Calculated properties

At the ωB97X-D3(BJ) level, gaseous AsMe2(NCO)⁻ (doublet, in loosely held pieces, anion of: (isocyanato)dimethylarsine) shows a shortest d(As–C) of 1.961 Å and an As–N separation of 2.935 Å.